| crystal | space group | system | theory | remark | surface energy [J m-2] | measured |
|---|---|---|---|---|---|---|
| AgInSn | Amm2 | (010) surface, 6.9 Å film | PET-OMAD-S (machine-learned potential) | - | 0.59 | - |
| YCu | Pm3̄m | (1 1 0) facet, 9.7 Å film | PBE | - | 1.06 | - |
| Heusler MnRh2Sn | Fm-3m | (110) surface, 6.6 Å film | r2SCAN | doubtful: it includes the strain energy of another functional's geometry | 1.56 | - |
| cubic AlSb | - | (1 1 0) facet, 11.0 Å film | PW91 | doubtful: it includes the strain energy of another functional's geometry | 0.60 | - |
| monoclinic HfO₂ | - | (0 0 1) facet, 10.5 Å film | r²SCAN+D3(BJ) | - | 1.95 | - |
| wurtzite AlN | - | (112̄0) facet, 4.7 Å film | CHGNet 0.3.0 (machine-learned potential) | - | 1.72 | - |
| GeSc₂Te₄ | I4̄m2 | (1 0 0) facet, 8.9 Å film | PET-MAD-S 1.6 (machine-learned potential) | - | 0.26 | - |
| keatite (SiO₂) | P4₃2₁2 | (0 0 1) facet, 9.1 Å film | PW91 | doubtful: it includes the strain energy of another functional's geometry | 1.83 | SiO2 (amorphous): mean surface energy 0.259 J/m² (296 K, surface in air, HF solution calorimetry) |